Crystal; Space group; Case; Method; Remark; Result
non-crystalline Ga2O3; -; "O atom (bonded to 3 Ga; 2.20 Å from the defect) at an O vacancy holding two H (charge 0; as two H on metals; the missing O was bonded to 3 Ga; nearest metals Ga at 1.6 Å, Ga at 2.0 Å, Ga at 2.1 Å, Ga at 3.0 Å and Ga at 3.6 Å)"; HSE06 on r2SCAN geometries; "such values missed their lab check; a learned potential made the glass"; quadrupole coupling C_Q of ¹⁷O 6.26 MHz
amorphous Ga-Zn mixed oxide with a molar Ga-to-Zn ratio of 2:1; -; "O atom (bonded to 1 Ga and 3 Zn; 2.94 Å from the defect) at interstitial H (charge -1; as H on metal; nearest metals Ga at 1.6 Å, Ga at 2.7 Å, Zn at 3.0 Å, Zn at 3.0 Å and Ga at 3.1 Å)"; LAK on r2SCAN geometries; "such values missed their lab check; a learned potential made the glass; usually not the lowest form at this charge"; quadrupole coupling C_Q of ¹⁷O 2.51 MHz
ZrB2; P6/mmm, no. 191; Ge solute, chemical-potential range limited by precipitation of the pure elements or by vacancies forming spontaneously, without other compounds as competing phases; RPBE on r2SCAN geometries; "not checked against measurements; may not be converged with the cell's size; this route is in doubt"; "equilibrium activation energy of diffusion as an interstitial, from its most stable site (Zr-rich) 11.28 eV; equilibrium activation energy of diffusion as an interstitial, from its most stable site (B-rich) 10.06 eV"
SiFCH3_ad → CH3_ad + SiF_ad on NiSi(010) (Ni/Si-term., b < a < c); -; -; RPBE//rev-vdW-DF2; not checked against measurements; reaction energy (each species adsorbed separately) -0.30 eV
the reaction Al(CH3)2Cl* → Al(CH3)Cl* + CH3* on Al/Ni-terminated NiAl(110) precovered with 8.5 CO per nm²; -; 0.94 nm² cell; harmonic transition-state theory on r2SCAN+rVV10//rev-vdW-DF2; "the same calculation in rev-vdW-DF2 missed its lab check on clean surfaces' barriers; the barrier may be too high, as the path starts above the reactants' lowest state; any barrier to entering the layer is left out; may be too fast, as any rise to the separated fragments isn't counted"; log10 of the reaction probability per collision from the gas (300 °C, if the layer doesn't block it) -7.9
near-interfacial V_O in an amorphous La2O3/SiO2 bilayer, both layers amorphous; -; at a depth of 4.6 Å in amorphous SiO2 from interface 2, 2-fold coordinated by Si; HSE06; "one site in one model; this method missed its lab check"; isotropic Si-29 hyperfine coupling of the atom with the most spin (charge state -1) -791.2 MHz
amorphous In-Zn mixed oxide with a molar In-to-Zn ratio of 2:1; -; "O atom (bonded to 1 In and 3 Zn; 3.11 Å from the defect) at interstitial H (charge +1; as a hydroxyl; nearest metals Zn at 2.4 Å, Zn at 2.5 Å, In at 2.6 Å, Zn at 2.6 Å and Zn at 3.0 Å)"; HSE06 on r2SCAN geometries; "such values missed their lab check; a learned potential made the glass"; quadrupole coupling C_Q of ¹⁷O 2.14 MHz
reaction of AlF2I with HI to form AlFI2 and HF in the gas phase; -; -; ωB97X-D3(BJ); -; "Al-I distance (new bond in the first product) 2.42 Å; Al-I Mayer bond order (new bond in the first product) 1.28; Hirshfeld charge on the Al in the first product 0.50 e; H-F distance (new bond in the second product) 0.93 Å; H-F Mayer bond order (new bond in the second product) 0.97"
c-Si; -; Cd_Si, M_tot = 2 μ_B at q = 0, M_tot = 1 μ_B at q = -1; r²SCAN; "the spin is unsure; the carrier changes its orbital on the way; such barriers missed their lab check, and real ones can be far lower"; "Marcus capture barrier (electron capture at charge 0) 0.56 eV; Marcus capture barrier (hole capture at charge -1) 0.33 eV"
reaction Co(Me-amd)2* → Co(Me-amd)* + Me-amd* on Co(0001); -; Me-amd: N,N'-dimethylacetamidinate; RPBE//rev-vdW-DF2; the reactant is unbound in this method, so this means little; activation barrier from the adsorbed reactant 0.70 eV
α-Al2O3; R-3c, no. 167; Y_Al-Y_Al associate, q = +2, S = 1, approximate C1 symmetry; r2SCAN on HSE06 geometries; -; "net spin on all the Al atoms -0.04 electrons; net spin on all the O atoms 2.02 electrons; net spin on all the Y atoms 0.01 electrons"
RuAl; Pm-3m, no. 221; In diffusion via vacancies, substitutional on the Al site, paired with V_Al; RPBE on r2SCAN geometries; "the same calculation in r2SCAN missed its lab check; a structure wasn't relaxed in its final electronic state; an upper bound; the vacancy wasn't relaxed in its final electronic state"; activation energy of diffusion at a fixed vacancy concentration 2.73 eV
the reaction N2H4* → NH2NH* + H* on Ru(0001) precovered with 11.8 F per nm²; -; 1.02 nm² cell; r2SCAN+rVV10//rev-vdW-DF2; not checked against measurements; reaction energy (each species adsorbed separately) 1.08 eV
missing N atom near the interface of a Si2N2O film on Si(001); -; at a depth of 2.4 Å in amorphous Si2N2O from interface 1, 3-fold coordinated by Si; HSE06; "one site in one model; a metastable level; this method missed its lab check"; "transition level above valence band of Si (0/-1) 0.80 eV; transition level below conduction band of Si (0/-1) 0.32 eV; transition level above valence band of amorphous Si2N2O (0/-1) 2.39 eV; transition level below conduction band of amorphous Si2N2O (0/-1) 2.62 eV"
gaseous CuH(dmap); -; name: (1-dimethylamino-2-propoxo)hydridocopper; G0W0@ωB97X-D3(BJ)//ωB97X-D3(BJ); not checked against measurements; "binding energy of occupied level 7 (counted from the highest, with levels of like energy grouped) 11.3 eV; binding energy of occupied level 8 (counted from the highest, with levels of like energy grouped) 11.4 eV; binding energy of occupied level 9 (counted from the highest, with levels of like energy grouped) 11.8 eV; binding energy of occupied level 10 (counted from the highest, with levels of like energy grouped) 11.9 eV; binding energy of occupied level 11 (counted from the highest, with levels of like energy grouped) 12.0 eV; binding energy of occupied level 12 (counted from the highest, with levels of like energy grouped) 12.1 eV"
SiH3SiHSiH3 adsorbate on the Si termination of TiSi2(111) (C54 structure) with an existing iodine adlayer of 5.9 atoms nm⁻²; -; supercell area of 1.36 nm²; rev-vdW-DF2; "the surface itself rearranges; the layer rearranges into a higher form than its reference, and a lower one may exist; the layer has a lower arrangement that the search missed"; "net Bader charge on the adsorbate -0.01 e; work function change on adsorption -0.18 eV; highest harmonic wavenumber of the adsorbate 2210 cm-1"
charge-compensated Ga/Sc co-doped polar orthorhombic Hf0.5Zr0.5O2 (Pca2_1) with Ga on 3.12% and Sc on 3.12% of cation sites and vacancies on 1.56% of O sites; -; fully relaxed, one Hf15Zr15GaScO63 special quasirandom structure (SQS), single-domain, x_1 along the long axis and x_3 along P, with P referenced to fluorite; LDA; not checked against measurements; "piezoelectric constant d33 -2.4 pm/V; piezoelectric constant d31 -0.5 pm/V; piezoelectric constant d32 -2.4 pm/V; piezoelectric constant d15 -1.4 pm/V; piezoelectric constant d24 10.6 pm/V; piezoelectric constant d33,f of a clamped film (along c) -3.40 pm/V"
gas-phase abstraction Cu(hfac)(vtms) + H → Cu(Si(CH2)(CH3)2(CHCH2))(hfac) + H2; -; hfac: hexafluoroacetylacetonate, vtms: vinyltrimethylsilane, SiC5H12; transition-state theory with Eckart tunneling on r2SCAN-D4//ωB97X-D3(BJ); not checked against measurements; "log10 of the rate constant in cm³ molecule⁻¹ s⁻¹ (100 °C, high-pressure limit) -11.7; log10 of the rate constant in cm³ molecule⁻¹ s⁻¹ (200 °C, high-pressure limit) -11.5; log10 of the rate constant in cm³ molecule⁻¹ s⁻¹ (300 °C, high-pressure limit) -11.3; log10 of the rate constant in cm³ molecule⁻¹ s⁻¹ (400 °C, high-pressure limit) -11.2"
monoclinic ZrO2; -; Si_Zr-Sc_Zr associate, charge -1, atom: O with 1 Si at 1.65 Å, 1 Zr at 2.22 Å and 1 Sc at 2.31 Å, 1.7 Å from the defect; PBEsol ΔSCF on r2SCAN geometries; such values missed their lab check; "core-level O 1s binding-energy shift (relative to the same site in the perfect crystal) 0.42 eV; core-level O 1s binding-energy shift (relative to the mean over O's sites in the perfect crystal) 0.20 eV"
BH2Cl on Rh(100); -; -; detailed balance with unit sticking on optB88-vdW//rev-vdW-DF2; "the same calculation in rev-vdW-DF2 missed its lab check on binding energies; some starts fell apart, so it may be short-lived"; "log10 of the desorption rate constant in s⁻¹ (200 °C) -5.0; log10 of the desorption rate constant in s⁻¹ (300 °C) -1.2; log10 of the desorption rate constant in s⁻¹ (400 °C) 1.4"
gas-phase abstraction channel Ir(EtCp)(CO)2 + CH3 → Ir(cyclo[C(CHCH3)CHCHCHCH])(CO)2 + CH4; -; -; ωB97M-V//ωB97X-D3(BJ); -; "Eckart tunneling factor at the highest transition state (100 °C) 7.5; Eckart tunneling factor at the highest transition state (200 °C) 3.3; Eckart tunneling factor at the highest transition state (300 °C) 2.2; Eckart tunneling factor at the highest transition state (400 °C) 1.8"
wurtzite GaN; P63mc; B on Ga's site next to In on Ga's site, charge +1, C1 symmetry, local vibrational mode: the 3rd highest of 9, mostly of atoms other than the defect's B; HSE06 at r2SCAN's lattice; -; harmonic wavenumber 824 cm-1
wurtzite AlN; -; Ge_Al-Ge_Al associate, charge +1, spin 1/2, about Cs symmetry, nucleus: Ge with 4 N at 1.94 to 2.20 Å, part of the defect and with the most spin; PBEsol on HSE06 geometries; "this charge is never the stable one; the isotropic part lacks core polarization"; "isotropic ⁷³Ge hyperfine coupling a -680 MHz; axial ⁷³Ge hyperfine coupling b (A∥ = a + 2b) -4.97 MHz"
Hf(NMe2)4 adsorbed on 4H-SiC(000-1), with one H on each top C atom; -; molecular adsorbate, areal density 1.02 nm⁻²; r2SCAN+rVV10; -; "net Bader charge on the adsorbate 0.00 e; vacuum level shift on adsorption -0.01 eV"
Cl-modified TiN(100) (5.6 Cl nm⁻² added to the bare surface); -; recoil ejection of TiCl from the surface, T = 0 K, supercell area 0.71 nm², one trajectory following a 8.294 eV outward normal recoil of the whole TiCl species, with its Ti atom 2.25 Å deeper than the topmost atom and 5 Ti–N bonds to the surface; r2SCAN molecular dynamics; -; "greatest force pulling the TiCl back 4.44 eV/Å; rise of the TiCl at the greatest force 1.26 Å; angle of its flight from the normal (as the TiCl comes clear) 3 degrees; kinetic energy of its lateral motion (as the TiCl comes clear) 0.00 eV; kinetic energy of its rotation and vibration (as the TiCl comes clear) 0.14 eV; kinetic energy of the slab (as the TiCl comes clear) 0.50 eV"
sinoite (Si2N2O); -; Mn_Si, M_tot = 2 μ_B at q = +1, M_tot = 3 μ_B at q = 0; DD-r2SCAN; -; "mass-weighted displacement ΔQ between the charge states (+1/0) 1.69 amu^½ Å; largest displacement of an atom between the charge states (+1/0) 0.26 Å"
adsorbed SiH2I2 on the silicon-terminated (111) surface of CoSi2 already bearing 3.6 CO per square nanometer; -; supercell area of 1.12 nm²; rev-vdW-DF2; -; "net Bader charge on the adsorbate 0.09 e; work function change on adsorption -0.49 eV; highest harmonic wavenumber of the adsorbate 2194 cm-1"
amorphous In-Zn mixed oxide with a molar In-to-Zn ratio of 1:3; -; "O atom (bonded to 3 Zn; 2.91 Å from the defect) at an O vacancy with one H 3.7 Å away (charge -1; as H on metal; the missing O was bonded to 4 Zn; the metals nearest to the vacant site are Zn at 1.3 Å, Zn at 1.7 Å, Zn at 1.7 Å, Zn at 2.8 Å and In at 3.3 Å)"; r²SCAN; "not checked against measurements; a learned potential made the glass; it may ionize in a larger cell; metals trap two of the electrons, and in HSE06 such forms are almost never as stable as charge +1; includes a lasting rearrangement of the glass; without the cell's charged background, about 0.2 eV higher per unit of positive charge; with the core hole its sign may differ"; "initial-state O 1s binding-energy shift (relative to its element's mean in the defect-free film) -0.68 eV; initial-state O 1s binding-energy shift (relative to the same atom without the defect) -0.18 eV"
α-AlF3(01-12) at its fivefold site; -; ligand transfer F* + SOCl2 → Cl* + SOFCl, which hands Cl to a top Al atom (originally bonded to 5 F), 1.92 nm² cell; r2SCAN+rVV10; "not checked against measurements; the ligand ends on another atom"; "reaction energy (from the separated reactants to the separated products) 0.30 eV; desorption energy of the gaseous product 0.38 eV"
fluorinated w-ZnO(10-10) (11.9 F/nm²); -; reaction Zn* + 2 F* + 2 Hacnac(g) → Zn vacancy + Zn(acnac)2(g) + 2 HF(g) (acnac = 4-iminopent-2-en-2-olate) at a top Zn atom (originally bonded to 4 F and 1 O), 1.34 nm² supercell; RPBE//r2SCAN+rVV10; "r2SCAN+rVV10 missed its lab check on which materials etch; the surface is metastable, as it has a lower form"; overall reaction energy per atom removed 1.04 eV
ZrO2 in its antipolar Pbca polymorph with 12.5% of the cation sites occupied by Al, 3.12% O vacancies for compensation and a layered dopant arrangement filling adjacent cation planes in turn normal to the polar phase's c direction; -; unstrained Zr28Al4O62 supercell; GGA-PBEsol; not checked against measurements; "shortest edge of the pseudocubic cell 4.991 Å; middle edge of the pseudocubic cell 5.024 Å; longest edge of the pseudocubic cell 5.197 Å"
vacant O site near the boundary between Al2SiO5 and GaN(0001); -; 1.5 Å into the amorphous Al2SiO5 from interface 2, the N face, (000-1), of GaN against Al2SiO5, at a site bonded to 2 Al + 1 Si, Fermi level at the VBM of GaN, against O2 molecules; HSE06; "one site in one model; the defect moves or rebonds away from this site; its rebonding leaves an atom further out short of a bond; a lower structure may be missing; not checked against measurements"; formation energy (charge +2) -0.86 eV